The (10-12) face of BiCoSeO6 (P-31c) (terminated by 3 O, with O beneath, from the bulk band edges) was studied in HSE06, where its electron affinity equals 4.66 eV.
Within r2SCAN, the (001) face of Ni3Sn(PO4)4 (Pm) (O-terminated, with P, O, 2 O, Ni, Ni, 2 O, O, P, O, O, P, O, 2 O and Sn beneath, from the bulk band edges) (remark: The electron affinity lies outside the usual range, so it may be wrong) is found to have an electron affinity of 8.64 eV.
Within HSE06, the (100) surface of LiSrSb (Pnma) (ending in half a plane of Sr over Li, Sb, Sb, Li, 2 Sr and Li, from the bulk band edges) (remark: The ionisation energy lies outside the usual range, so it may be wrong) is found to have an electron affinity of 0.60 eV.
The (010) surface of La2AgF8 (C2/m) (ending in F over La, from the bulk band edges) was studied in r2SCAN, where its electron affinity equals 5.81 eV.
The (011) surface of BaLa2NiO5 (Immm) (ending in half a plane of Ba over O, from the bulk band edges) was studied in HSE06, where its electron affinity equals 0.08 eV.
Within r2SCAN+rVV10, the (101) surface of C8HN4O2Rb (P21/c) (ending in OH (out of C3OH) over CN (out of CN2), half a plane of Rb2C8O2N2, N (out of CN2), 3 C (out of C3OH) and N, from the bulk band edges) is found to have an electron affinity of 4.07 eV.
Within r2SCAN+U, the (0001) face of TiVO3 (R-3) (V-terminated, with 3 O beneath, from the bulk band edges) is found to have an electron affinity of 2.34 eV.
The (001) face of ordered MgTe0.75Se0.25 (P-4m2) (terminated by a half layer of Mg, with Te, Mg, Te, Mg and Te beneath, from the bulk band edges) was studied in HSE06, where its electron affinity equals 4.43 eV.
Within HSE06, the (001) face of chalcopyrite GaSb0.5As0.5 (terminated by a half layer of Ga, with SbAs beneath, from the bulk band edges) is found to have an electron affinity of 3.64 eV.
The (001) face of LuWO4 (P2/c) (terminated by a half layer of O, with a half layer of O and O beneath, from the bulk band edges) was studied in r2SCAN+U, where its electron affinity equals 3.84 eV.
Within HSE06, the (001) face of Ag2HgSiSe2S2 (C2) (terminated by a half layer of Hg, with Se beneath, from the bulk band edges) is found to have an electron affinity of 4.52 eV.
Within r2SCAN+U, the (111) face of BaMgCoF6 (C2/c) (F-terminated, with Co and F beneath, from the bulk band edges) is found to have an electron affinity of 2.44 eV.
Within r2SCAN+U, the (10-14) face of rhombohedral lanthanum chromite (O-terminated, with LaCrO beneath, from the bulk band edges) is found to have an electron affinity of 2.50 eV.
Within HSE06, the (100) face of W6PCl17 (C2) (Cl-terminated, with 3 Cl beneath, from the bulk band edges) is found to have an electron affinity of 5.35 eV.
Within r2SCAN, the (0001) face of BABF (BaAl(BO3)F2) (P-62c) (F-terminated, with Ba beneath, from the bulk band edges) is found to have an electron affinity of -0.83 eV.
Within HSE06, the (100) face of ordered ZnTe0.2Se0.8 (I-4m2) (Zn5TeSe4-terminated, with Zn5TeSe4 beneath, from the bulk band edges) is found to have an electron affinity of 3.82 eV.
Within r2SCAN+U, the (01-1) face of cobalt pyroborate (Co2B2O5) (P-1) (O-terminated, with Co beneath, from the bulk band edges) is found to have an electron affinity of 3.08 eV.
The (010) face of double perovskite Sr2InOsO6 (O-terminated, with O beneath, from the bulk band edges) was studied in r2SCAN, where its electron affinity equals 3.75 eV.
The (110) surface of Ag3TaTe2Se2 (Cmm2) (ending in half a plane of Ag over Te, from the bulk band edges) was studied in HSE06, where its electron affinity equals 2.65 eV.
The (100) face of PtSnS (Pca21) (SnS-terminated, with Pt beneath, from the bulk band edges) was studied in r2SCAN, where its electron affinity equals 4.54 eV.
The (20-1) face of GeSi2As3 (C2/m) (As-terminated, with 2 As beneath, from the bulk band edges) was studied in HSE06, where its electron affinity equals 3.89 eV.
The (100) face of cubic double perovskite barium yttrium tantalate (YTaO4-terminated, with O beneath, from the bulk band edges) was studied in r2SCAN, where its electron affinity equals 1.49 eV.
The (111) face of CuGeF6 (P-1) (F-terminated, with 2 F beneath, from the bulk band edges) was studied in HSE06, where its electron affinity equals 5.45 eV.
Within r2SCAN, the (0001) face of SrAgP (P63/mmc) (terminated by a half layer of Sr, with AgP beneath, from the bulk band edges) (remark: The ionisation energy lies outside the usual range, so it may be wrong) is found to have an electron affinity of 0.79 eV.
The (110) face of Ba3BiRuIrO9 (Cc) (terminated by BaBi0.5 (out of Ba2Bi2), with O and 2 O beneath, from the bulk band edges) was studied in r2SCAN, where its electron affinity equals 2.73 eV.
The (211) face of Ir3Si7 (Im-3m) (terminated by 2 Si, with Ir3Si3 beneath, from the bulk band edges) was studied in HSE06, where its electron affinity equals 3.82 eV.
The (101) surface of RbBaMnO4 (Pnma) (ending in 2 O over Rb, from the bulk band edges) was studied in r2SCAN+U, where its electron affinity equals 2.35 eV.
The (0001) face of Sr2MgH6 (P-3m1) (Sr-terminated, with 3 H beneath, from the bulk band edges) was studied in HSE06, where its electron affinity equals 0.44 eV.
The (100) face of half-Heusler TbNiSb (F-43m) (terminated by a half layer of Ni, with TbSb beneath, from the bulk band edges) was studied in r2SCAN (remark: 4f levels left out), where its electron affinity equals 3.33 eV.
The (010) face of rubidium iron pyrophosphate (RbFeP2O7) (P21/c) (terminated by a half layer of O, with O, O, O, FePO, P, Rb, O, O, O, O, Rb, P, FePO, O, O, O and 2 O beneath, from the bulk band edges) was studied in HSE06, where its electron affinity equals 4.76 eV.
The (001) face of copper cobalt tin selenide (Cu2CoSnSe4) (I-42m) (terminated by a half layer of Cu, with 2 Se beneath, from the bulk band edges) was studied in r2SCAN, where its electron affinity equals 4.60 eV.
The (111) surface of Sr2SiO4 (Fddd) (ending in Sr over O, from the bulk band edges) was studied in HSE06, where its electron affinity equals -1.55 eV.